Relaxed structures from a DFT study of B on Si's site next to Be on Si's site in SiC (P63mc)

They can include metastable forms and reference structures, such as a clean host or a free molecule. Learned potentials proposed many of the starting structures, and made any amorphous part.

A periodic cell (BBeC200Si198, charge -1), relaxed in DD-r2SCAN (15.1% exact exchange):
400
Lattice="15.3472 0 0 -7.6736 13.291 0 0 0 20.0951" pbc="T T T"
Si 3.07 0 -0.001
Si 6.14 0 0.002
Si 9.21 0.001 0.004
Si 12.279 0.004 0.006
Si -1.534 2.66 0
Si 4.605 2.658 0
Si 7.675 2.658 0.003
Si 10.747 2.658 0.007
Si -3.068 5.316 0.004
Si 0 5.317 0.001
Si 3.069 5.316 0.001
Si 6.139 5.316 0.001
Si 9.21 5.315 0.003
Si -4.603 7.973 0.002
Si -1.533 7.973 0.005
Si 1.534 7.974 0.004
Si 4.604 7.974 0.001
Si 7.674 7.974 0.001
Si -6.138 10.631 -0.001
Si -3.068 10.632 0.001
Si 0.001 10.633 0.003
Si 3.07 10.634 0.004
Si 6.139 10.633 0
C 3.071 -0.001 1.883
C 6.141 0 1.885
C 9.212 0.001 1.887
C 12.282 0.006 1.893
C -1.53 2.661 1.883
C 1.538 2.658 1.877
C 4.605 2.657 1.884
C 7.676 2.658 1.886
C 10.75 2.658 1.893
C -3.067 5.316 1.885
C 0.002 5.316 1.883
C 3.069 5.316 1.884
C 6.139 5.315 1.884
C 9.211 5.315 1.886
C -4.602 7.972 1.884
C -1.531 7.972 1.888
C 1.534 7.974 1.889
C 4.604 7.974 1.885
C 7.674 7.973 1.884
C -6.137 10.63 1.882
C -3.067 10.631 1.885
C 0.002 10.633 1.887
C 3.071 10.635 1.888
C 6.14 10.632 1.884
C -7.671 13.285 1.875
Si 0.004 1.767 2.495
Si 3.068 1.772 2.513
Si 6.141 1.772 2.516
Si 9.214 1.774 2.523
Si 12.289 1.781 2.533
Si -1.532 4.435 2.52
Si 1.532 4.43 2.516
Si 4.604 4.43 2.514
Si 7.676 4.43 2.517
Si 10.747 4.43 2.526
Si -3.067 7.086 2.521
Si 0.001 7.082 2.528
Si 3.069 7.088 2.516
Si 6.139 7.087 2.514
Si 9.211 7.086 2.516
Si -4.602 9.743 2.514
Si -1.532 9.743 2.518
Si 1.536 9.747 2.519
Si 4.605 9.746 2.515
Si 7.675 9.745 2.513
Si -6.136 12.401 2.509
Si -3.067 12.403 2.514
Si 0.003 12.406 2.518
Si 3.074 12.409 2.521
Si 6.141 12.404 2.513
C 0.018 1.754 4.373
C 3.065 1.771 4.405
C 6.137 1.773 4.405
C 9.218 1.776 4.405
C 12.308 1.791 4.438
C -1.53 4.438 4.405
C 1.532 4.425 4.403
C 4.602 4.43 4.403
C 7.673 4.43 4.404
C 10.745 4.432 4.407
C -3.066 7.083 4.402
C 0.003 7.074 4.421
C 3.068 7.086 4.404
C 6.138 7.087 4.403
C 9.209 7.088 4.404
C -4.601 9.743 4.402
C -1.531 9.742 4.407
C 1.538 9.747 4.408
C 4.605 9.746 4.404
C 7.674 9.744 4.402
C -6.134 12.397 4.398
C -3.068 12.403 4.404
C 0.004 12.406 4.407
C 3.08 12.414 4.411
C 6.143 12.402 4.402
Si 6.141 0 5.026
Si 9.215 0.008 5.033
Si 12.293 0.014 5.035
Si -1.48 2.687 5.023
Si 1.519 2.658 5.022
Si 4.598 2.658 5.025
Si 7.678 2.657 5.027
Si 3.064 5.313 5.026
Si 6.138 5.314 5.025
Si 9.213 5.313 5.031
Si -4.598 7.968 5.027
Si -1.534 7.963 5.036
Si 1.532 7.97 5.032
Si 4.602 7.972 5.025
Si 7.675 7.971 5.026
Si -6.135 10.626 5.023
Si -3.067 10.628 5.026
Si 0.002 10.633 5.029
Si 3.073 10.638 5.028
Si 6.14 10.63 5.025
Si -7.667 13.281 5.016
Si -4.604 13.289 5.024
Si 10.756 2.673 5.07
Si 0 5.295 5.073
Si 12.275 5.307 5.065
C 3.063 0.001 6.907
C 6.136 0.001 6.909
C 9.217 0.001 6.914
C 12.306 0.038 6.915
C -1.057 2.627 6.884
C 1.451 2.645 6.899
C 4.566 2.658 6.907
C 7.656 2.658 6.909
C 10.74 2.661 6.915
C -3.069 5.313 6.91
C 3.057 5.316 6.907
C 6.13 5.316 6.908
C 9.204 5.317 6.91
C -4.605 7.974 6.908
C -1.526 7.957 6.915
C 1.53 7.965 6.913
C 4.599 7.971 6.908
C 7.67 7.972 6.909
C -3.068 10.629 6.909
C 0.002 10.632 6.911
C 3.075 10.642 6.91
C 6.136 10.628 6.908
C 9.211 10.624 6.906
C 7.689 13.258 6.899
C -0.001 5.219 6.959
Si 1.514 0.883 7.538
Si 4.596 0.886 7.536
Si 7.677 0.887 7.536
Si 10.755 0.929 7.54
Si 6.121 3.546 7.537
Si 9.22 3.538 7.534
Si 3.013 3.558 7.542
Si -1.549 6.147 7.542
Si 1.506 6.176 7.543
Si 4.594 6.198 7.537
Si 7.674 6.197 7.536
Si 10.762 6.188 7.531
Si -3.064 8.847 7.536
Si -0.005 8.853 7.537
Si 3.065 8.859 7.538
Si 6.134 8.856 7.537
Si 9.21 8.851 7.537
Si -4.605 11.514 7.536
Si -1.534 11.517 7.536
Si 1.536 11.525 7.538
Si 4.612 11.537 7.539
Si 7.674 11.498 7.538
Si 13.863 0.895 7.565
B -0.072 3.652 7.607
Be 11.982 3.724 7.666
C -0.007 3.564 9.313
C 1.528 0.886 9.422
C 4.599 0.887 9.425
C 7.671 0.887 9.427
C 10.743 0.888 9.431
C 13.816 0.89 9.432
C 3.057 3.548 9.421
C 6.13 3.544 9.426
C 9.202 3.544 9.428
C 12.265 3.551 9.425
C -1.541 6.205 9.432
C 1.534 6.208 9.43
C 4.599 6.202 9.427
C 7.669 6.202 9.427
C 10.74 6.203 9.426
C -3.072 8.861 9.427
C -0.003 8.862 9.428
C 3.068 8.864 9.427
C 6.136 8.861 9.427
C 9.206 8.86 9.427
C -4.607 11.519 9.426
C -1.537 11.52 9.427
C 1.533 11.521 9.428
C 4.605 11.523 9.428
C 7.672 11.517 9.427
Si -0.003 0.003 10.048
Si 3.062 0.003 10.043
Si 6.137 0.002 10.044
Si 9.212 0.006 10.044
Si 12.276 0.01 10.044
Si -1.547 2.697 9.985
Si 1.497 2.677 10.004
Si 4.592 2.661 10.04
Si 7.674 2.661 10.043
Si 10.764 2.671 10.034
Si -0.008 5.304 10.016
Si 3.06 5.319 10.045
Si 6.135 5.317 10.045
Si 9.21 5.314 10.042
Si 12.279 5.294 10.034
Si -1.538 7.967 10.043
Si 1.531 7.975 10.044
Si 4.6 7.975 10.046
Si 7.672 7.973 10.046
Si 10.743 7.968 10.044
Si -3.071 10.631 10.045
Si -0.001 10.633 10.045
Si 3.068 10.637 10.045
Si 6.136 10.634 10.047
Si 9.207 10.631 10.046
C 3.065 0.001 11.928
C 6.136 0.002 11.93
C 9.206 0.002 11.932
C 12.278 0.003 11.93
C 15.345 0 11.931
C -1.531 2.665 11.906
C 1.522 2.664 11.907
C 4.597 2.66 11.926
C 7.669 2.659 11.931
C 10.736 2.658 11.933
C -3.073 5.322 11.934
C -0.003 5.313 11.917
C 3.067 5.317 11.93
C 6.136 5.317 11.931
C 9.206 5.317 11.931
C -4.606 7.976 11.932
C -1.537 7.977 11.931
C 1.533 7.977 11.931
C 4.602 7.975 11.932
C 7.671 7.975 11.932
C -3.072 10.634 11.931
C -0.002 10.635 11.932
C 3.068 10.635 11.931
C 6.137 10.633 11.932
C 9.206 10.633 11.932
Si -0.009 1.78 12.544
Si 3.057 1.778 12.544
Si 12.281 1.783 12.544
Si -1.538 4.43 12.545
Si 1.526 4.43 12.547
Si -0.003 7.084 12.549
Si 6.134 1.774 12.555
Si 9.208 1.775 12.557
Si 4.6 4.431 12.556
Si 7.673 4.431 12.557
Si 10.744 4.43 12.555
Si -3.071 7.086 12.557
Si 3.066 7.089 12.557
Si 6.137 7.089 12.558
Si 9.208 7.087 12.557
Si -4.606 9.746 12.558
Si -1.536 9.746 12.557
Si 1.533 9.748 12.558
Si 4.602 9.748 12.558
Si 7.672 9.747 12.558
Si -6.142 12.406 12.557
Si -3.073 12.407 12.556
Si -0.001 12.407 12.557
Si 3.069 12.41 12.557
Si 6.136 12.408 12.557
C -0.002 1.774 14.442
C 3.064 1.774 14.441
C 6.136 1.773 14.448
C 12.279 1.775 14.443
C -1.536 4.431 14.445
C 1.532 4.431 14.444
C 4.602 4.431 14.448
C 7.672 4.431 14.45
C -0.001 7.088 14.445
C 3.068 7.089 14.449
C -4.605 9.748 14.45
C -1.536 9.748 14.45
C -6.141 12.405 14.448
C -3.071 12.406 14.448
C 3.068 12.407 14.45
C 6.137 12.406 14.449
C 9.205 1.773 14.451
C 10.741 4.432 14.45
C -3.071 7.091 14.451
C 6.137 7.089 14.45
C 9.207 7.089 14.451
C 1.534 9.748 14.45
C 4.603 9.748 14.45
C 7.672 9.747 14.45
C -0.002 12.406 14.45
Si -0.002 0.003 15.065
Si 3.067 0.002 15.065
Si 6.137 0.001 15.069
Si 9.207 0.002 15.07
Si 12.277 0.004 15.066
Si -1.536 2.66 15.064
Si 1.531 2.66 15.064
Si 4.6 2.659 15.065
Si 7.672 2.659 15.069
Si 10.743 2.659 15.066
Si -3.07 5.317 15.066
Si -0.003 5.316 15.065
Si 3.066 5.316 15.066
Si 6.137 5.316 15.069
Si 9.208 5.316 15.07
Si -4.604 7.975 15.07
Si -1.536 7.975 15.068
Si 1.532 7.975 15.068
Si 4.602 7.975 15.07
Si 7.673 7.975 15.07
Si -6.14 10.634 15.069
Si -3.07 10.634 15.069
Si -0.001 10.634 15.07
Si 3.068 10.635 15.07
Si 6.137 10.634 15.069
C -0.001 0.001 16.952
C 3.069 0.001 16.952
C 6.139 0.001 16.955
C 9.208 0 16.956
C 12.277 0.002 16.954
C -1.535 2.659 16.952
C 1.534 2.659 16.951
C 4.603 2.658 16.952
C 7.673 2.659 16.956
C 10.743 2.658 16.954
C -3.069 5.317 16.954
C 0 5.317 16.952
C 3.068 5.317 16.953
C 6.138 5.317 16.955
C 9.208 5.316 16.956
C -4.604 7.975 16.956
C -1.534 7.975 16.955
C 1.534 7.975 16.954
C 4.603 7.975 16.955
C 7.673 7.975 16.955
C -6.139 10.633 16.954
C -3.069 10.633 16.955
C 0 10.634 16.956
C 3.069 10.634 16.956
C 6.138 10.633 16.955
Si 1.534 0.887 17.58
Si 4.604 0.887 17.582
Si 7.674 0.887 17.584
Si 10.743 0.887 17.585
Si 13.812 0.888 17.581
Si -0.001 3.545 17.58
Si 3.069 3.545 17.58
Si 6.138 3.544 17.583
Si 9.209 3.544 17.585
Si 12.278 3.545 17.582
Si -1.535 6.203 17.583
Si 1.534 6.203 17.582
Si 4.603 6.202 17.583
Si 7.673 6.202 17.584
Si 10.743 6.202 17.584
Si -3.069 8.86 17.584
Si 0 8.861 17.584
Si 3.068 8.861 17.585
Si 6.138 8.861 17.583
Si 9.208 8.86 17.583
Si -4.604 11.519 17.582
Si -1.535 11.519 17.584
Si 1.534 11.52 17.585
Si 4.604 11.521 17.584
Si 7.673 11.519 17.581
C 1.536 0.886 19.47
C 4.605 0.886 19.473
C 7.675 0.886 19.475
C 10.744 0.887 19.476
C 13.813 0.887 19.473
C 0.001 3.545 19.471
C 3.071 3.545 19.471
C 6.139 3.544 19.474
C 9.211 3.543 19.477
C 12.279 3.544 19.473
C -1.534 6.202 19.474
C 1.535 6.203 19.474
C 4.604 6.202 19.474
C 7.674 6.201 19.474
C 10.744 6.202 19.474
C -3.068 8.86 19.475
C 0.001 8.861 19.475
C 3.069 8.862 19.476
C 6.139 8.86 19.474
C 9.209 8.859 19.473
C -4.603 11.518 19.473
C -1.534 11.519 19.475
C 1.535 11.52 19.476
C 4.605 11.521 19.477
C 7.674 11.517 19.47
Si 1.536 2.659 20.09
Si -7.673 13.289 20.09

A periodic cell (BBeC200Si198, charge -2, net moment 1 μB), relaxed in DD-r2SCAN (15.1% exact exchange):
400
Lattice="15.3472 0 0 -7.6736 13.291 0 0 0 20.0951" pbc="T T T"
Si 0 0.001 0.002
Si 3.069 0.002 0.004
Si 6.139 0.001 0.003
Si 9.209 0.001 0.004
Si 12.278 0.004 0.007
Si -1.535 2.66 0.006
Si 1.534 2.66 0.003
Si 4.603 2.659 0.004
Si 7.674 2.659 0.004
Si 10.745 2.659 0.008
Si -3.069 5.316 0.006
Si -0.001 5.316 0.005
Si 3.068 5.316 0.003
Si 6.139 5.317 0.003
Si 9.21 5.316 0.004
Si -4.604 7.974 0.003
Si -1.534 7.973 0.006
Si 1.533 7.974 0.005
Si 4.604 7.975 0.002
Si 7.674 7.975 0.002
Si -6.139 10.634 0.002
Si -3.069 10.633 0.003
Si 0 10.633 0.004
Si 3.069 10.634 0.004
Si 6.139 10.634 0.003
C 0 0.001 1.882
C 3.069 0.002 1.886
C 6.139 0 1.885
C 9.209 0.001 1.885
C 12.279 0.006 1.89
C -1.533 2.661 1.885
C 1.535 2.66 1.882
C 4.602 2.658 1.886
C 7.674 2.658 1.884
C 10.746 2.659 1.888
C -3.069 5.317 1.884
C 0 5.316 1.884
C 3.069 5.316 1.885
C 6.139 5.317 1.884
C 9.209 5.316 1.885
C -4.604 7.975 1.883
C -1.533 7.973 1.887
C 1.533 7.974 1.888
C 4.604 7.975 1.885
C 7.674 7.975 1.884
C -6.139 10.634 1.884
C -3.069 10.633 1.885
C 0 10.633 1.886
C 3.07 10.635 1.887
C 6.139 10.635 1.885
Si 0.001 1.776 2.519
Si 3.064 1.776 2.525
Si 6.139 1.773 2.518
Si 9.211 1.774 2.524
Si 12.284 1.781 2.536
Si -1.535 4.433 2.528
Si 1.531 4.43 2.524
Si 4.603 4.431 2.518
Si 7.675 4.43 2.518
Si 10.746 4.43 2.527
Si -3.069 7.086 2.523
Si -0.001 7.081 2.529
Si 3.068 7.088 2.518
Si 6.139 7.089 2.516
Si 9.21 7.088 2.518
Si -4.604 9.746 2.517
Si -1.534 9.743 2.52
Si 1.535 9.746 2.519
Si 4.604 9.748 2.517
Si 7.674 9.748 2.516
Si -6.14 12.407 2.517
Si -3.07 12.406 2.518
Si 0.001 12.406 2.519
Si 3.072 12.409 2.521
Si 6.139 12.409 2.519
C 0.006 1.772 4.396
C 3.061 1.778 4.413
C 6.137 1.773 4.405
C 9.212 1.774 4.402
C 12.292 1.787 4.425
C -1.535 4.438 4.404
C 1.534 4.43 4.404
C 4.604 4.431 4.404
C 7.673 4.431 4.404
C 10.743 4.431 4.405
C -3.07 7.086 4.4
C 0.001 7.075 4.417
C 3.07 7.088 4.404
C 6.139 7.089 4.403
C 9.208 7.089 4.403
C -4.605 9.747 4.403
C -1.534 9.743 4.406
C 1.536 9.745 4.407
C 4.605 9.748 4.404
C 7.673 9.748 4.403
C -6.139 12.405 4.403
C -3.071 12.406 4.405
C 0.001 12.405 4.405
C 3.074 12.41 4.408
C 6.14 12.407 4.404
Si 0 0.008 5.03
Si 3.066 0.006 5.031
Si 6.139 0.001 5.028
Si 9.211 0.007 5.033
Si 12.285 0.017 5.038
Si 4.598 2.659 5.031
Si 7.678 2.657 5.03
Si 3.064 5.313 5.03
Si 6.139 5.314 5.027
Si 9.215 5.313 5.032
Si -4.598 7.97 5.029
Si -1.535 7.962 5.037
Si 1.53 7.967 5.033
Si 4.603 7.974 5.027
Si 7.676 7.974 5.027
Si -6.138 10.634 5.026
Si -3.069 10.631 5.027
Si -0.001 10.631 5.029
Si 3.07 10.637 5.029
Si 6.139 10.637 5.027
Si -1.513 2.686 5.062
Si 1.516 2.67 5.066
Si 10.753 2.668 5.072
Si -0.003 5.291 5.076
Si 12.277 5.307 5.069
C 3.06 0.01 6.911
C 6.136 0 6.91
C 12.29 0.022 6.914
C -1.249 2.655 6.907
C 1.464 2.704 6.941
C 4.589 2.662 6.911
C 7.665 2.66 6.91
C 10.74 2.656 6.912
C 0.004 5.208 6.949
C 3.07 5.318 6.908
C 6.137 5.318 6.909
C 9.207 5.316 6.909
C 12.276 5.315 6.907
C -1.526 7.952 6.914
C 1.531 7.959 6.912
C 4.604 7.975 6.909
C 7.672 7.975 6.909
C 10.74 7.975 6.909
C -6.139 10.632 6.908
C -3.07 10.63 6.909
C 0.001 10.628 6.911
C 3.072 10.635 6.91
C 6.138 10.635 6.909
C -7.669 13.284 6.908
C 1.538 13.288 6.913
Si 1.513 0.925 7.534
Si 4.597 0.89 7.534
Si 7.677 0.888 7.533
Si 10.752 0.927 7.533
Si 3.027 3.546 7.534
Si 6.132 3.543 7.535
Si 9.235 3.533 7.529
B 0.007 3.556 7.539
Si -1.539 6.127 7.531
Si 1.505 6.16 7.533
Si 4.598 6.199 7.535
Si 7.68 6.197 7.534
Si 10.772 6.181 7.527
Si -3.062 8.844 7.533
Si -0.005 8.846 7.534
Si 3.064 8.854 7.535
Si 6.138 8.862 7.535
Si 9.213 8.857 7.535
Si -4.607 11.524 7.535
Si -1.535 11.516 7.534
Si 1.534 11.522 7.535
Si 4.608 11.537 7.536
Si 7.675 11.523 7.536
Si 13.832 0.926 7.551
Be 12.092 3.659 7.62
C 0.002 3.546 9.311
C 1.532 0.886 9.425
C 4.602 0.887 9.426
C 7.672 0.886 9.426
C 10.742 0.886 9.428
C 13.812 0.886 9.43
C 3.068 3.546 9.425
C 6.137 3.544 9.427
C 9.207 3.543 9.426
C 12.271 3.546 9.428
C -1.537 6.197 9.426
C 1.536 6.201 9.425
C 4.604 6.203 9.427
C 7.673 6.202 9.427
C 10.743 6.202 9.425
C -3.069 8.858 9.426
C -0.001 8.858 9.426
C 3.068 8.861 9.427
C 6.138 8.861 9.427
C 9.208 8.861 9.427
C -4.605 11.519 9.426
C -1.535 11.518 9.426
C 1.534 11.518 9.427
C 4.604 11.521 9.427
C 7.673 11.519 9.427
Si -0.004 0.009 10.041
Si 3.062 0.005 10.039
Si 6.138 0.002 10.042
Si 9.214 0.005 10.041
Si 12.279 0.011 10.039
Si -1.538 2.695 9.974
Si 1.5 2.677 10.002
Si 4.597 2.662 10.04
Si 7.679 2.662 10.04
Si 10.772 2.673 10.026
Si -0.006 5.283 9.999
Si 3.063 5.314 10.04
Si 6.139 5.316 10.042
Si 9.216 5.312 10.037
Si 12.282 5.284 10.023
Si -1.536 7.957 10.036
Si 1.532 7.966 10.039
Si 4.603 7.974 10.043
Si 7.675 7.973 10.043
Si 10.745 7.965 10.04
Si -6.14 10.633 10.043
Si -3.07 10.628 10.041
Si 0 10.629 10.042
Si 3.069 10.634 10.042
Si 6.138 10.636 10.043
C 0 0 11.93
C 3.068 0 11.928
C 6.138 0 11.93
C 9.207 0 11.931
C 12.278 0.001 11.93
C -1.528 2.661 11.907
C 1.529 2.661 11.912
C 4.602 2.658 11.929
C 7.672 2.658 11.931
C 10.738 2.656 11.932
C -3.071 5.321 11.932
C 0 5.309 11.912
C 3.069 5.317 11.93
C 6.138 5.316 11.931
C 9.208 5.316 11.93
C -4.605 7.975 11.931
C -1.535 7.973 11.928
C 1.534 7.974 11.929
C 4.604 7.975 11.931
C 7.673 7.975 11.931
C -6.139 10.633 11.931
C -3.07 10.632 11.93
C -0.001 10.632 11.931
C 3.069 10.633 11.931
C 6.138 10.633 11.931
Si -0.006 1.781 12.541
Si 3.06 1.777 12.544
Si 12.284 1.782 12.54
Si -1.536 4.426 12.54
Si 1.528 4.428 12.544
Si -0.002 7.078 12.543
Si 6.137 1.773 12.554
Si 9.212 1.775 12.554
Si 4.602 4.43 12.554
Si 7.676 4.43 12.554
Si 10.748 4.428 12.55
Si -3.069 7.083 12.552
Si 3.067 7.087 12.554
Si 6.139 7.088 12.556
Si 9.21 7.086 12.554
Si -4.605 9.745 12.555
Si -1.535 9.742 12.553
Si 1.534 9.745 12.554
Si 4.603 9.748 12.556
Si 7.673 9.747 12.556
Si -6.141 12.408 12.554
Si -3.072 12.406 12.554
Si 0 12.405 12.555
Si 3.07 12.409 12.554
Si 6.138 12.409 12.554
C 0 1.773 14.444
C 3.067 1.773 14.443
C 6.138 1.772 14.449
C 12.279 1.774 14.443
C -1.535 4.43 14.444
C 1.534 4.43 14.444
C 4.604 4.431 14.448
C 7.673 4.43 14.449
C 10.742 4.431 14.449
C -3.07 7.09 14.45
C 0 7.086 14.443
C 3.069 7.089 14.448
C 6.138 7.089 14.45
C 9.208 7.089 14.449
C -4.605 9.747 14.449
C -1.535 9.747 14.448
C 1.534 9.747 14.449
C 4.604 9.747 14.45
C 7.673 9.747 14.45
C -6.139 12.405 14.448
C -3.07 12.405 14.448
C -0.001 12.405 14.449
C 3.069 12.406 14.449
C 6.139 12.405 14.449
C 9.206 1.771 14.451
Si -0.001 0.003 15.065
Si 3.068 0.002 15.065
Si 6.138 0 15.068
Si 9.208 0.001 15.068
Si 12.278 0.004 15.065
Si -1.534 2.66 15.062
Si 1.532 2.659 15.063
Si 4.602 2.658 15.065
Si 7.674 2.658 15.068
Si 10.745 2.658 15.064
Si -3.068 5.315 15.064
Si -0.002 5.314 15.063
Si 3.067 5.315 15.065
Si 6.139 5.316 15.068
Si 9.21 5.315 15.068
Si -4.603 7.974 15.068
Si -1.535 7.973 15.066
Si 1.532 7.973 15.066
Si 4.603 7.975 15.068
Si 7.674 7.974 15.068
Si -6.139 10.634 15.068
Si -3.07 10.633 15.068
Si -0.001 10.633 15.068
Si 3.069 10.634 15.068
Si 6.138 10.635 15.068
C 0 0.001 16.953
C 3.069 0.001 16.953
C 6.138 0 16.955
C 9.208 0 16.955
C 12.277 0.001 16.953
C -1.535 2.659 16.952
C 1.534 2.659 16.952
C 4.603 2.658 16.953
C 7.673 2.659 16.955
C 10.743 2.658 16.953
C -3.069 5.317 16.953
C 0 5.317 16.952
C 3.069 5.317 16.953
C 6.138 5.317 16.955
C 9.208 5.316 16.955
C -4.604 7.975 16.955
C -1.534 7.975 16.953
C 1.534 7.975 16.953
C 4.604 7.975 16.955
C 7.673 7.975 16.955
C -6.139 10.633 16.954
C -3.07 10.633 16.955
C 0 10.633 16.955
C 3.069 10.633 16.955
C 6.138 10.634 16.955
Si 1.534 0.887 17.582
Si 4.604 0.887 17.583
Si 7.674 0.886 17.584
Si 10.743 0.887 17.584
Si 13.812 0.888 17.583
Si -0.001 3.545 17.582
Si 3.068 3.545 17.582
Si 6.138 3.544 17.584
Si 9.209 3.544 17.584
Si 12.278 3.545 17.583
Si -1.535 6.202 17.583
Si 1.533 6.202 17.583
Si 4.603 6.202 17.583
Si 7.674 6.202 17.584
Si 10.744 6.202 17.583
Si -3.069 8.86 17.584
Si 0 8.86 17.584
Si 3.068 8.861 17.584
Si 6.138 8.861 17.584
Si 9.208 8.861 17.584
Si -4.604 11.52 17.583
Si -1.535 11.519 17.584
Si 1.534 11.519 17.584
Si 4.604 11.521 17.584
Si 7.673 11.52 17.583
C 1.535 0.887 19.473
C 4.604 0.887 19.474
C 7.674 0.886 19.474
C 10.743 0.887 19.475
C 13.812 0.887 19.474
C 0 3.545 19.473
C 3.07 3.545 19.472
C 6.138 3.544 19.474
C 9.209 3.544 19.475
C 12.278 3.545 19.473
C -1.535 6.203 19.473
C 1.534 6.203 19.473
C 4.604 6.203 19.474
C 7.674 6.203 19.474
C 10.743 6.203 19.473
C -3.069 8.861 19.474
C 0 8.861 19.474
C 3.068 8.861 19.475
C 6.138 8.862 19.474
C 9.208 8.861 19.473
C -4.604 11.52 19.474
C -1.534 11.519 19.474
C 1.534 11.519 19.475
C 4.604 11.521 19.476
C 7.674 11.52 19.473
